Simulation summary

| crystal | symmetry | method | result |
|---|---|---|---|
| Ag₄SO₄Te | P2₁3, cubic | r2SCAN meta-GGA | Fröhlich coupling constant α for electrons 1.06; polaron binding energy E_pol (electron) 26 meV; effective mass of the electron polaron 0.41 m₀; mean energy of the longitudinal polar phonons 24 meV |
| ThCu₂K₂S₄ | C2/m, monoclinic | r2SCAN meta-GGA | Fröhlich coupling constant α for electrons 2.16; polaron binding energy E_pol (electron) 69 meV; effective mass of the electron polaron 1.7 m₀; valence-band Fröhlich constant 2.92; binding energy E_pol of a hole polaron 92 meV; mean energy of the longitudinal polar phonons 31 meV |
| Cd₃SiO₅ (tricadmium silicate) | P4/nmm, tetragonal | r2SCAN meta-GGA | Fröhlich coupling constant α for electrons 1.80; polaron binding energy E_pol (electron) 82 meV; effective mass of the electron polaron 0.39 m₀; mean energy of the longitudinal polar phonons 44 meV |
| Tl₅Se₂Br | I4/mcm, tetragonal | r2SCAN+rVV10 and r2SCAN | Fröhlich coupling constant α for electrons 0.913; polaron binding energy E_pol (electron) 13 meV; effective mass of the electron polaron 0.27 m₀; valence-band Fröhlich constant 0.947; binding energy E_pol of a hole polaron 14 meV; hole effective mass including the polaron correction 0.28 m₀ |
| K2Ca(SO4)2·H2O | P21/m | r2SCAN meta-GGA | Fröhlich coupling constant α for electrons 3.70; polaron binding energy E_pol (electron) 180 meV; effective mass of the electron polaron 1.3 m₀; valence-band Fröhlich constant 19.6; mean energy of the longitudinal polar phonons 46 meV |
| Li₅NBr₂ | Immm, orthorhombic | r2SCAN meta-GGA | Fröhlich coupling constant α for electrons 1.85; polaron binding energy E_pol (electron) 78 meV; effective mass of the electron polaron 0.53 m₀; valence-band Fröhlich constant 9.04; mean energy of the longitudinal polar phonons 41 meV |
| MgZrIrAl | F-43m | r2SCAN meta-GGA | Fröhlich coupling constant α for electrons 0.737; polaron binding energy E_pol (electron) 20 meV; effective mass of the electron polaron 1.4 m₀; valence-band Fröhlich constant 0.553; binding energy E_pol of a hole polaron 15 meV; hole effective mass including the polaron correction 0.85 m₀ |
| PdSi₃P₄ | I4̄2m, tetragonal | r2SCAN meta-GGA | Fröhlich coupling constant α for electrons 0.170; polaron binding energy E_pol (electron) 5.2 meV; effective mass of the electron polaron 0.46 m₀; mean energy of the longitudinal polar phonons 30 meV |